ScHfIr2, (100) film, about 9 Å thick ({110} on the underlying cubic axes), with Rh for the outermost Ir by DFT-PBEsol => E_vac − EF 4.2 eV
Pd2NiZn (P4/mmm, #123) by HSEsol => mean density of states in a window of roughly ±0.4 eV centred on EF 0.475 states/eV per atom
Fe4Co3NiB4 (Amm2, #38), V(B)⁰ center, 36-site supercell, all Δμ = 0 relative to the elemental phases by r2SCAN+rVV10 (remark: doubtful: it includes the strain energy of another functional's geometry) => E_f 1.3 eV
Mo3S5Te (Cm, #8) by MACE-MPA-0+D3(BJ) (machine-learned potential) => G_Hill 37.36 GPa, Young's modulus E in the Hill approximation 94.06 GPa, VRH Poisson's ratio 0.259
Ca2GaGeAs (P21/m), Sb substituting for Ge, 1 in 6 by DFT-PBEsol (remark: doubtful: it relaxed to a cell whose proportions differ from the given one's by over 8%) => substitution energy E_sub -0.4 eV
CaHf3N4 (P6_3/mmc, #194) by DFT-r2SCAN => mean density of states in a window of roughly ±0.4 eV centred on EF 0.228 states/eV per atom
CaVB4 (P6/mmm), neutral B vacancy, 24-atom cell, from the pure elements by PET-OMAD-S (machine-learned potential) => E_f 2.7 eV
HfZr3VN5 (110) (I4mm, #107), 9.0 Å thick layer by DFT-r2SCAN (remark: not the ground state) => E_surf 1.6 J/m^2
Rh2Co3Ni (11-20) (P3m1, #156), 6.4 Å thick layer by vdW-DF-cx => E_vac − EF 4.3 eV
NbAuAl (P-6m2, #187) by DFT (LDA) (remark: doubtful: it includes the strain energy of another functional's geometry) => formation enthalpy -0.3 eV per atom
MgHgS2 (Pmc21) by DFT-PBEsol => mh* (harmonic average over directions) 0.466 m0, G_Hill 16.33 GPa, Young's modulus E in the Hill approximation 44.83 GPa, VRH Poisson's ratio 0.372, aggregate compressional wave velocity VP 4.000 km s⁻¹
C38-type MnAlGe, Li(Al) center, site fraction 1/8 by rVV10 (remark: doubtful: it includes the strain energy of another functional's geometry) => substitution energy E_sub -0.2 eV
Hf4C2AsS (P-6m2) by SevenNet-l3i5 (machine-learned potential) => formation enthalpy -1.2 eV per atom
Tb2Co2Al (Immm, #71) by DFT-r2SCAN (remark: doubtful: it includes the strain energy of another functional's geometry) => formation enthalpy -0.3 eV per atom
Ti3Ru2 (101) (P4/mmm, #123), 6.0 Å thick layer by DFT-HSE06 => E_vac − EF 3.7 eV
ScHfSn (P4/nmm, #129) by DFT-PBEsol => incompressibility 89 GPa